Computed values

| crystal | case | method | remark | result |
|---|---|---|---|---|
| α-cristobalite SiO₂(101) surface with 4.9 single silanol groups per nm² | C atom (in C12H33N4Ti; bonded to 3 H and N; one of 4 alike) of reacted Ti(NEtMe)4 (turned into C12H33N4Ti (with H from the slab, on O)), at a coverage of 0.61/nm² | PBEsol ΔSCF on r2SCAN+rVV10 geometries | its lab check passed, but had no case like this; other products may be lower | C 1s binding energy (referenced to the vacuum level of the adsorbate-free surface, calibrated to one measured line) 290.71 eV |
| (2×2)-O_fcc/Ir(111) at θ_O = 0.25 | C atom (bonded to H, 2 C and Co; one of 5 alike) of intact adsorbed CoCp(CO)2, at a coverage of 0.98/nm² | r2SCAN ΔSCF on r2SCAN+rVV10 geometries | its lab check passed, but had no case like this; partly dissociated, with a bond stretched by over 18%; at best metastable, as a reacted form is lower; a bond of the surface opens | E_B(C 1s) (E_F = 0, calibrated to one experimental line) 283.99 eV |
| (2×1)-reconstructed Si(100) surface with each dimer atom capped by one H | C atom (in C6H15O3Si; bonded to 2 H, O and C; one of 3 alike) of the adsorbed product of the step Si-H* + Si(OEt)4 → Si-Si(OEt)3* + EtOH, at a coverage of 0.85/nm² | PBEsol ΔSCF on r2SCAN+rVV10 geometries | its lab check passed, but had no case like this; the product may have lower forms | C 1s binding energy (referenced to the vacuum level of the adsorbate-free surface, calibrated to one measured line) 291.00 eV |
| hydroxylated monoclinic HfO₂(-111) surface (2.3 terminal OH/nm², 2.3 bridging OH/nm²) | C atom (in C8H21HfN2O; bonded to 3 H and C; one of 4 alike) of the adsorbed product of the step O-Hf(NEt2)3* + H2O → O-Hf(NEt2)2(OH)* + HNEt2 (earlier: Hf(NEt2)4 binds at O-H and loses NEt2 as HNEt2), at a coverage of 0.76/nm² | HSE06 ΔSCF on r2SCAN+rVV10 geometries | its lab check passed, but had no case like this; the product may have lower forms | C 1s binding energy (referenced to the vacuum level of the adsorbate-free surface, calibrated to one measured line) 289.73 eV |
| adsorbate-free Ru (0001) facet | C atom (bonded to 3 H and Pt, and to Ru of the surface; one of 2 alike) of intact adsorbed Pt(MeCp)Me3, at a coverage of 0.99/nm² | r2SCAN ΔSCF on r2SCAN+rVV10 geometries | its lab check passed, but had no case like this; partly dissociated, with a bond stretched by over 18%; at best metastable, as a reacted form is lower | E_B(C 1s) (E_F = 0, calibrated to one experimental line) 283.72 eV |
| Mo(110) with half a monolayer of O adsorbed at three-fold hollows in a (2×1) pattern | C atom (bonded to 3 H and C; one of 3 alike) of intact adsorbed tBuCOOH, at a coverage of 0.89/nm² | RPBE ΔSCF on r2SCAN+rVV10 geometries | its lab check passed, but had no case like this; the hole is probably overscreened in this small cell; a charge-transfer final state, so the main line may lie higher | E_B(C 1s) (E_F = 0, calibrated to one experimental line) 285.62 eV |
| pristine surface of amorphous InGaZnO₄ | C atom (bonded to 3 H and Si; one of 3 alike) of intact adsorbed SiMe3Cl, at a coverage of 0.86/nm² | r2SCAN ΔSCF on r2SCAN+rVV10 geometries | its lab check passed, but had no case like this; one small patch, and a learned potential made the glass; at best metastable, as a reacted form is lower | C 1s binding energy (referenced to the vacuum level of the adsorbate-free surface, calibrated to one measured line) 290.20 eV |
| bare α-Al2O3(0001) | C atom (in C4H12NSi; bonded to 2 H, N and C; one of 2 alike) of reacted SiH3(NEt2) (split into C4H12NSi (on Al and O) and H (on Al)), coverage 0.73 per nm² | HSE06 ΔSCF on r2SCAN+rVV10 geometries | its lab check passed, but had no case like this; other products may be lower | C 1s binding energy (referenced to the vacuum level of the adsorbate-free surface, calibrated to one measured line) 291.10 eV |